First-principles data

4H-SiC, vanadium-on-Si substitution, 4H polytype, charge 0, spin 1/2, on the quasi-cubic site of Si, about Cs symmetry, nucleus: Si with 4 C at 1.87 to 1.89 Å, 3.09 Å from the atom with the most spin, mean of 2 alike, the lower in isotropic coupling's size of 2 such
functional: HSE
remark: the isotropic part lacks core polarization
weakest principal silicon-29 hyperfine coupling: -1.14 MHz
²⁹Si hyperfine parameter A2 (principal values ordered by magnitude): -1.73 MHz
²⁹Si HF tensor principal value Aii (largest in magnitude): -2.69 MHz

Si, complex of Cl in an interstitial position and a substitutional Se atom, charge 0, spin 1/2, about Cs symmetry, nucleus: Si with 3 Si at 2.34 to 2.35 Å and 1 Se at 2.41 Å, 4.15 Å from the atom with the most spin
functional: HSE
remark: probably depends on the cell's size; sensitive to the k-mesh; the isotropic part lacks core polarization
weakest principal silicon-29 hyperfine coupling: 0.60 MHz
²⁹Si hyperfine parameter A2 (principal values ordered by magnitude): 0.73 MHz
²⁹Si HF tensor principal value Aii (largest in magnitude): -16.5 MHz